{"compound": "HfO2: monoclinic HfO2 with 1 F, 1 La and 1 O added, and 1 Hf removed, in charge state −2, structure aca6ce", "method": "r2SCAN", "energy relative to the starting structure [eV]": 0.34}
{"compound": "Si: the Si(001) surface with 1 B, 2 P and 2 H added, and 2 Si removed, structure 9cba28", "method": "r2SCAN", "energy relative to the starting structure [eV]": -2.38}
{"compound": "GaN: GaN with 1 F, 1 Mg and 2 H added, and 1 Ga and 1 N removed, in charge state +1, structure 4ea67d", "method": "PBEsol", "energy relative to the starting structure [eV]": -1.87}
{"compound": "SiC: 4H-SiC with 1 C and 2 N added, structure 2aacc4", "method": "PBEsol", "energy relative to the starting structure [eV]": -1.32}
{"compound": "AlN: AlN with 2 Ge added, and 2 Al and 1 N removed, in charge state +1, structure a0e9ae", "method": "PBEsol", "energy relative to the starting structure [eV]": -1.28}
{"compound": "Al2O3: the α-Al2O3(0001) surface with 2 F, 2 O and 2 H added, structure e4a5ef", "method": "PBEsol", "energy relative to the starting structure [eV]": -0.51}
{"compound": "SiO2: α-quartz with 1 O and 1 H added, in charge state +1, structure 42fbfe", "method": "r2SCAN", "energy relative to the starting structure [eV]": -0.12}
{"compound": "Ru: the Ru(0001) surface with 4 Cl added, structure 0af9be", "method": "r2SCAN", "energy relative to the starting structure [eV]": -2.97}